Calculated properties

compound	space group	case	theory	remark	result
MoGeO4	I41md	(110)-oriented surface, 4.5 Å film	DFT (PBEsol)	-	ionization potential 6.62 eV
La2Ir5Ni5	Pmmm	Cu substituting for Ir (next to 4 Ir and 4 Ni), 1 in 10	DFT (r2SCAN)	-	D(E) averaged from about 0.4 eV below to about 0.4 eV above E_F 0.897 states/eV per atom
YAlSi2	P-3m1	-	DFT (PBEsol)	-	K_0 87 GPa
InGa3N3As	Cm	(010)-oriented surface, 8.7 Å film	MACE-MPA-0 (machine-learned potential)	-	γ_surf 0.40 J/m²
Cs2SeF2Cl4	I4/mmm	S substituting for Cl, 1 in 16	DD-r2SCANH	doubtful	calculated widest band gap in the vicinity of the Fermi level 3.531 eV
SrB2PtO6	R-3	Co substituting for B, 1 in 8	LC-ωPBE	-	calculated widest band gap in the vicinity of the Fermi level 8.555 eV; calculated HOMO-LUMO energy gap ΔE_HL 8.555 eV; net spin magnetisation per cell 4 μ_B; maximum local spin moment 2.975 μ_B
MgHfFe4	F-43m	Ni substituting for Fe, 1 in 16	DFT (PBEsol)	-	unit cell dimension a 6.796 Å; ⟨d_NN⟩ (dopant site, 6-fold coordination) 2.431 Å; change in cell volume per atom 0.407 %
Ca3Ga4Al2	C2/m	-	HSEsol	-	D(E) averaged from about 0.2 eV below to about 0.2 eV above E_F 0.293 states/eV per atom
Ti6CoCu5	Cmm2	(010)-oriented surface, 19.4 Å film	DFT (r2SCAN)	-	D(E) averaged from about 0.2 eV below to about 0.2 eV above E_F 0.658 states/eV per atom
SrTiSb2	R-3m	(11-20)-oriented surface, 4.1 Å film	PET-OMAD-S (machine-learned potential)	-	γ_surf 0.57 J/m²
Cs2CaSe2	C2/c	As substituting for Se, 1 in 12	vdW-DF2	-	net spin magnetisation per cell 1.004 μ_B; maximum local spin moment 0.309 μ_B
Rb2NaMnO4	P21/m	S substituting for O (site 1 of 3), 1 in 16	DFT (LDA)	-	net spin magnetisation per cell 8 μ_B; maximum local spin moment 1.342 μ_B
CaCu4Si3	P4/mmm	Sb substituting for Si (5-fold site), 1 in 12	hybrid DFT (HSE06)	-	D(E) averaged from about 0.4 eV below to about 0.4 eV above E_F 0.270 states/eV per atom
Cs2PaF7	C2/c	(001)-oriented surface, 7.0 Å film	hybrid DFT (HSE06)	-	E_vac − E_CBM 2.35 eV
Cs2ZnSnTe4	I-42m	(100)-oriented surface, 9.0 Å film	hybrid DFT (HSE06)	-	mean nearest-neighbour distance 2.975 Å; slab thickness d between the centres of the outermost atoms 7.569 Å; minimum nearest-neighbour distance 2.709 Å
Mg2CdZnO4	Cmmm	-	DFT (r2SCAN)	-	electron effective mass m* 0.23 m_e
Hf4ZnGaN2	P-6m2	Co substituting for Zn, 1 in 4	SevenNet-l3i5 (machine-learned potential)	-	substitution energy E_sub 0.73 eV
Nb2B3	Cmcm	(001)-oriented surface, 4.7 Å film	vdW-DF-C09	-	workfunction 4.35 eV
RuInI6	C2	-	PBEsol+DMFT	-	highest long-lived on-site d-electron moment in the paramagnetic (PM) phase 0.839 μ_B; largest instantaneous d-shell magnetic moment 1.522 μ_B
AuCoO2	R-3m	(11-20) surface, 10.0 Å film	DFT (r2SCAN)	-	magnetization M 0.28 Bohr magnetons per atom
In5Sn2Bi4	P2/m	neutral missing In atom (site 3 of 3), 33-atom cell, from the pure elements	DFT (r2SCAN)	doubtful: it includes the strain energy of another functional's geometry	formation energy -0.25 eV
TaMo2S6	Cm	sheet, 1 layer	vdW-DF-cx	doubtful: it includes the strain energy of another functional's geometry	formation energy from the elements -1.11 eV per atom
NbSn2	I4/mmm	(100)-oriented surface, 7.3 Å film	r2SCAN+SOC	doubtful: it includes the strain energy of another functional's geometry	γ_surf 1.44 J/m²
Co3Ni	I4/mmm	(100)-oriented surface, 7.0 Å film	BLYP	-	workfunction 4.12 eV
Sn2HgS3	I4/mmm	(001)-oriented surface, 17.7 Å film	DFT (r2SCAN)	-	γ_surf 0.24 J/m²
RaHfS3	Pm	neutral Hf self-interstitial, 30-atom cell	DFT (PBEsol)	doubtful: the moment doesn't fit the electron count, so bands are partly filled on this k-mesh	net spin magnetisation per cell 1.111 μ_B; maximum local spin moment 0.425 μ_B
Ba2SrGaO	P4/mmm	-	DFT (r2SCAN)	-	unit cell dimension a 5.497 Å; length of lattice vector c 5.022 Å; D_calc 4.901 g/cm³; mean nearest-neighbour distance 2.849 Å; mean separation ⟨d⟩ between gallium and its 12 closest neighbors 3.778 Å
Sb2Te5	C2/m	atomically thin sheet, 2 layers	HISS+SOC	-	calculated band-gap energy 0.98 eV
Ta3Ir5	Cmmm	-	hybrid DFT (HSE06)	-	D(E) averaged from about 0.4 eV below to about 0.4 eV above E_F 0.511 states/eV per atom
MnRh2In	P4/mmm	under -1% of biaxial strain in the (001) plane	DFT (PBEsol)	-	unit cell dimension a 3.059 Å; length of lattice vector c 6.271 Å
SbAsTe3	Pnma	atomically thin sheet, 1 layer	r2SCAN+D3(BJ)-ATM	-	formation energy from the elements 0.03 eV per atom
ZrSe2	P-6m2	atomically thin sheet, 3 layers	HSE06+D3	-	cleavage energy E_cl 0.56 J/m²